Calculated properties

When Y3Pt8Cu (R3m) is calculated with r2SCAN, the ratio of absorption cross-section to particle volume for a small sphere suspended in water at wavelengths of 400 to 700 nm is 14 μm²/μm³ and the ratio of absorption cross-section to particle volume for a small sphere suspended in water at wavelengths of 700 to 1350 nm is 5.6 μm²/μm³.
When LaMg4Pd2 (Cmmm) is calculated with r2SCAN, the ratio of absorption cross-section to particle volume for a small sphere suspended in water at wavelengths of 400 to 700 nm is 26 μm²/μm³ and the ratio of absorption cross-section to particle volume for a small sphere suspended in water at wavelengths of 700 to 1350 nm is 3.4 μm²/μm³.